r2SCAN+rVV10 gives Rb3Ca2Br6F (I4/mmm) a heat of formation of -2.37 eV atom⁻¹.

r2SCAN predicts that δ-aluminium oxyhydroxide (Pmn21) has a heat of formation of -2.48 eV atom⁻¹. When AlO(OH) (boehmite, Cmcm) is measured, the formation enthalpy is -990.4 kJ/mol (298.15 K).

r2SCAN gives Fe2Ir2H (I4/mmm) a heat of formation of -0.09 eV atom⁻¹.

r2SCAN+rVV10 gives TaOIBr (C2/m) a heat of formation of -1.62 eV atom⁻¹.

r2SCAN+rVV10 predicts that ScAl(SH)2S2 (P1) has a heat of formation of -1.12 eV atom⁻¹.

r2SCAN+rVV10 gives BiIn3Te6 (Pm) a heat of formation of -0.35 eV atom⁻¹.

r2SCAN+D4 gives arsenic(III) oxide (P21) a heat of formation of -1.27 eV atom⁻¹. When As2O3 (phase not stated) is measured, the formation enthalpy is -657.41 kJ/mol.

PBE gives LiAuO2 (C2/m) a heat of formation of -0.84 eV atom⁻¹.

r2SCAN predicts that KHf2N3 (I4/mmm) has a heat of formation of -1.60 eV atom⁻¹.

r2SCAN gives NdRh6InB2 (Fm-3m) a heat of formation of -0.56 eV atom⁻¹.

r2SCAN predicts that Be3SeS2 (P3m1) has a heat of formation of -1.11 eV atom⁻¹.

r2SCAN+U predicts that BaMo2(PO4)3 (Cc) has a heat of formation of -2.56 eV atom⁻¹.

PBE gives Sc3Ni2Si4 (P-62m) a heat of formation of -0.75 eV atom⁻¹.

r2SCAN+rVV10 gives RaHfF6 (R-3) a heat of formation of -4.18 eV atom⁻¹.

r2SCAN gives NaPt (P63/mmc) a heat of formation of -0.33 eV atom⁻¹.

r2SCAN predicts that RbAuF2 (R-3m) has a heat of formation of -1.83 eV atom⁻¹.